DFT results

crystal	symmetry	method	result
CaMg30TiO32	P4/mmm	r²SCAN+U	site moments (Ti) 1.27 μB
RuYZn2	P21/m	r²SCAN	permittivity at 633 nm (ε1) -4.7; permittivity at 633 nm (ε2) 20